Crystal; Space group; System; Functional; Remark; Result
Sr3AsBr3; Pm-3m; on the lattice of Sr3SbBr3; SG4; -; calculated electronic band gap 1.58 eV
CdSn2Se2Te; P3m1; +3% biaxial strain in the (0001) plane, other dimensions held; PET-MAD-S 1.6 (machine-learned potential); -; "strain-induced change in total energy 14.34 meV/atom; average in-plane normal stress (+ tensile, − compressive) 2.554 GPa"
CuTi3; Pm-3n, cubic; lattice fixed to that of Ti3Pd; DFT-r2SCAN; -; mean density of states in a window of roughly ±0.2 eV centred on E_F 1.169 states/eV per atom
Cu2GaScS4; I-42m; -; DFT-PBEsol; without LO-TO splitting; highest-frequency Γ mode without LO–TO splitting 371 1/cm
zinc-blende gallium arsenide; -; +0.75% [110]/[001] shear strain; GFN1-xTB (tight binding); -; wavenumber of the lowest-lying optical phonon at the Brillouin zone centre (negative if imaginary) 211.5 1/cm
Al2TiW5; P-4m2, tetragonal; -; DFT-r2SCAN; -; "calculated density 13.75 g/cm3; mean NN distance 2.554 angstrom; unit-cell parameter a 5.005 angstrom; c lattice constant 4.921 angstrom; average nearest-neighbor distance at the 14-coordinate Ti site 2.896 angstrom"
ZnSrSi; P6_3/mmc, hexagonal; -; optB86b-vdW; -; calculated electronic band gap 0.00 eV
LiPd2Sn; Fm-3m; -; BEEF-vdW; -; "mean density of states in a window of roughly ±0.2 eV centred on E_F 0.414 states/eV per atom; mean Fermi velocity ⟨v_F⟩ 8.477 10⁵ m/s"